CuAu-ordered GaAlAs₂, Bᵢ, an ordered alloy / r2SCAN / distance from the B atom to its nearest neighbour, As (charge 0): 1.88 Å